Calculated properties

HSE06 predicts that Sr₇CdAl₁₂O₂₄Se₂ [R3m, no. 160] has a magnetic moment per atom of 0.00 μB/atom.